Calculations on LuBiO3 (R-3, rhombohedral) with r²SCAN yield a lowest optical phonon at the zone centre (negative if imaginary) of 97.86 cm⁻¹, a mean lattice thermal conductivity at 300 K of 3.396 W/(m K), a lattice thermal conductivity across the c axis at 300 K of 3.513 W/(m K), a lattice thermal conductivity along the c axis at 300 K of 3.164 W/(m K) and a mean lattice thermal conductivity at 300 K with a single isotope of each element of 3.397 W/(m K).
With HSE06, we obtain for MoNi (Pmma, orthorhombic) ([001], [100] shear strain component = +4.5%) a lowest optical phonon at the zone centre (negative if imaginary) of 48.31 cm⁻¹.
With PBEsol, we obtain for ZrTiPt2Si2 (P-4m2) (-2.4% biaxial strain in the (100) plane, other dimensions held) a lowest optical phonon at the zone centre (negative if imaginary) of 107.9 cm⁻¹.
With PET-OMat-S (machine-learned potential), we obtain for Nb5VC6 (P-3m1) a lowest optical phonon at the zone centre (negative if imaginary) of 91.38 cm⁻¹.